Formula & Symmetry & System & Theory & Theoretical smallest direct gap [eV] \\
\hline
CO$_2$ & P4$_2$/mnm, No. 136 & at 4 GPa & DD-r²SCANH & 12.35 \\